Calculated properties

r2SCAN on r2SCAN+rVV10 geometries predicts that a surface Si atom (bonded to 3 Si, and to C of the adsorbate; 1.5 Å below the adsorbate-free surface's top heavy atom) beside reacted InMe3 (split into C2H6FIn (with F from the slab, with no bond to the surface) and CH3 (on Si)) on Si(100)-(2×1):F with F–Si–Si–F dimers (coverage 0.85 × 10¹⁴ cm⁻²) (remark: other products may be lower) has a ground-state Bader charge of Si of 0.85 e and a net Bader charge of the core-ionized silicon atom, core-hole charge included of -0.68 e. r2SCAN on r2SCAN+rVV10 geometries gives a surface Si atom (bonded to 3 O, and to O of the adsorbate; 3.4 Å below the adsorbate-free surface's top heavy atom) beside adsorbed atomic O on amorphous SiO2 bearing 4.1 OH groups per square nanometer (coverage 0.69 × 10¹⁴ cm⁻²) (remark: one small patch, and a learned potential made the glass; the surface is metastable, as it has a lower form; a bond of the surface opens) a ground-state Bader charge of Si of 3.22 e and a net Bader charge of the core-ionized silicon atom, core-hole charge included of 3.46 e. DFT-r2SCAN predicts that a silicon antisite on the nitrogen site adjacent to oxygen incorporated on the nitrogen sublattice in β-Si3N4 (net charge -2, at the N lattice position having 3 Si atoms 1.73 to 1.74 Å away) has a Si Bader charge (one atom, 1.2 Å from the defect center) of 1.79 e, a Si Bader charge (one atom, 1.3 Å from the defect center) of 0.89 e, a Si Bader charge (one atom, 2.2 Å from the defect center) of 1.87 e, a 2-atom average of the N net atomic charge (Bader) at 2.6 Å from the defect center of -2.31 e, a net Bader charge of one silicon atom located 2.6 Å from the center of the defect, for the lower-valued of 2 kinds of site there of 1.80 e and a q_Bader(Si) for one atom 2.6 Å from the defect center (higher of 2 distinct values at this distance) of 2.83 e. DFT-r2SCAN gives zirconium incorporated on the silicon sublattice in 4H-SiC (#186) (4H polytype, charge 0, on the Si site with 4 C at 1.88 to 1.89 Å, atom: Si with 4 C at 1.88 to 1.93 Å, 4.9 Å from the defect) a ground-state Bader charge of Si of 2.72 e and a Bader charge difference Δq of Si (defective minus pristine crystal) of -0.02 e. r2SCAN on r2SCAN+rVV10 geometries predicts that a surface Si atom (bonded to 3 Co and 2 Si, and to N of the adsorbate; level with the adsorbate-free surface's top heavy atom; one of 3 alike) beside intact adsorbed Ti(NMe2)4 on bare CoSi2(111), ending in a Si-Co-Si trilayer (coverage 0.91 per nm²) has a ground-state Bader charge of Si of 0.96 e and a net Bader charge of the core-ionized silicon atom, core-hole charge included of 0.10 e. r2SCAN on r2SCAN+rVV10 geometries gives a Si atom (in H7NSi3; bonded to 2 H and N, and to Ti of the surface) of reacted trisilylamine (split into H8NSi3 (on Si and Ti) and H (on Si and Ti)) on clean C54-TiSi2(001) (coverage 0.64 × 10¹⁴ cm⁻²) (remark: the thin slab distorts; the surface is metastable, as it has a lower form; other products may be lower) a ground-state Bader charge of Si of 1.96 e, a net Bader charge of the core-ionized silicon atom, core-hole charge included of 1.18 e and an increase in the adsorbate's Bader electron population with the core hole (an overestimate of the charge transfer) of 1.12.